{"compound": "amorphous InGaZnO4", "system": "O atom (bonded to 3 In and 1 Ga; 3.70 Å from the defect) at interstitial H (charge -1; as a hydroxyl; nearest metals Ga at 2.4 Å, Ga at 2.5 Å, Ga at 2.7 Å, In at 2.8 Å and Ga at 2.9 Å)", "method": "r²SCAN", "remark": "not checked against measurements; a learned potential made the glass; it may ionize in a larger cell; metals trap two of the electrons, and in HSE06 such forms are almost never as stable as charge +1; without the cell's charged background, about 0.2 eV higher per unit of positive charge; with the core hole its sign may differ", "initial-state O 1s core-level binding energy shift relative to the O average in the defect-free film [eV]": 0.26, "O 1s BE shift (initial state only, same atom, defective minus pristine) [eV]": 0.06}